Simulation summary

Q: What does hybrid DFT (HSE06) give for the point defect In$_{\mathrm{Sn}}$ in Ba-Au-Sn compound BaAu$_2$Sn (space group P6$_3$/mmc) (1 of 8 replaced)?
A: The electronic density of states near the Fermi level (within about 0.4 eV) is 0.392 states/eV per atom.

Task: estimate the hybrid DFT (HSE06) result for Zn substituting for Co in Y2CoPtC (space group P4/mmm) (1 in 6).
Answer: electronic density of states near the Fermi level (within about 0.4 eV) 0.381 states/eV per atom

Task: estimate the hybrid DFT (HSE06) result for the point defect Ti$_{\mathrm{In}}$ in Au-In compound AuIn$_2$ (space group Fm$\bar{3}$m) (6.25% Ti-doped).
Answer: electronic density of states near the Fermi level (within about 0.4 eV) 0.343 states/eV per atom

Task: estimate the r²SCAN-L result for the point defect Pt$_{\mathrm{Mo}}^{0}$ in Mo-Rh-Pt compound Mo$_2$RhPt (space group P4/mmm) (supercell of 32 atoms).
Answer: electronic density of states near the Fermi level (within about 0.4 eV) 0.804 states/eV per atom

Q: What does HISS give for YPd8Ga4 (space group C2/m)?
A: The electronic density of states near the Fermi level (within about 0.4 eV) is 0.309 states/eV per atom.

Q: What does hybrid DFT (HSE06) give for the point defect Cr$_{\mathrm{Mo}}$ in Cr3Si-type Mo$_3$Sn (1 of 24 replaced)?
A: The electronic density of states near the Fermi level (within about 0.4 eV) is 0.467 states/eV per atom.

Task: estimate the r²SCAN+rVV10 result for the point defect Fe$_{\mathrm{Cu}}$ in Ba1 Cu1 Ni1 O5 Y1 (space group P4mm) (1 of 4 replaced).
Answer: electronic density of states near the Fermi level (within about 0.4 eV) 0.192 states/eV per atom, spin polarization near the Fermi level 72.17 %, total spin moment per cell 9 μB and maximum local spin moment 3.572 μB

Q: What does DFT (r2SCAN) give for NbRhAl2 (space group Cmmm)?
A: The electronic density of states near the Fermi level (within about 0.4 eV) is 0.352 states/eV per atom, the Hill shear modulus is 93.50 GPa, the VRH-averaged elastic modulus E is 238.6 GPa, the VRH Poisson's ratio is 0.276, the longitudinal wave velocity of the polycrystalline aggregate is 6.590 km s⁻¹ and the polycrystalline transverse sound velocity is 3.667 km s⁻¹.

Q: What does DFT (r2SCAN) give for a neutral Sb interstitial in MgLa2Ni3Sb4 (space group P-4m2) (30-atom cell)?
A: The electronic density of states near the Fermi level (within about 0.4 eV) is 0.414 states/eV per atom.

Q: What does r²SCAN+SOC give for the point defect Si$_{\mathrm{Ge}}$ in barium nickel germanide (BaNi$_2$Ge) (space group P6$_3$/mmc) (1 of 8 replaced)?
A: The electronic density of states near the Fermi level (within about 0.4 eV) is 0.663 states/eV per atom.

Task: estimate the DFT-PBEsol result for hafnium titanium niobium silicide (Hf$_2$TiNbSi$_8$) (space group C222).
Answer: electronic density of states near the Fermi level (within about 0.4 eV) 0.264 states/eV per atom

Task: estimate the DFT-PBEsol result for Ag3 Au1 In3 Ni2 Pd6 (space group Cm) (remark: doubtful).
Answer: electronic density of states near the Fermi level (within about 0.4 eV) 0.898 states/eV per atom, spin polarization near the Fermi level -36.00 %, maximum local spin moment 0.670 μB and mixing energy relative to AuAgPd$_2$In and NiAgPd$_2$In in the R3m structure 8.129 meV/atom

Task: estimate the r²SCAN+D3(BJ) result for the Ca-Pt-Pd-Al compound Ca$_2$Pt$_3$PdAl$_4$ (space group P$\bar{4}$m2).
Answer: electronic density of states near the Fermi level (within about 0.4 eV) 0.458 states/eV per atom

Q: What does DFT (r2SCAN) give for zirconium gallium carbide (Zr$_3$GaC$_2$) (space group P6$_3$/mmc)?
A: The electronic density of states near the Fermi level (within about 0.4 eV) is 0.253 states/eV per atom.

Q: What does DFT (r2SCAN) give for Mo substituting for Cu in SrCuO2 (space group Cmcm) (1 in 8) (remark: doubtful)?
A: The electronic density of states near the Fermi level (within about 0.4 eV) is 0.121 states/eV per atom and the maximum local spin moment is 0.508 μB.

Q: What does DFT-PBEsol give for the point defect Ag$_{\mathrm{Pd}}$ (site 1 of 4) in Hf-Pd-Sn compound Hf$_2$Pd$_9$Sn (space group P4/mmm) (1 of 18 replaced)?
A: The electronic density of states near the Fermi level (within about 0.4 eV) is 0.250 states/eV per atom.